With PBEsol, we obtain for a 2D sheet of Si5C3 (remark: doubtful: the cell and its end members may not have kept one structure) an energy of mixing from C and Si as such sheets of 244.8 meV/atom.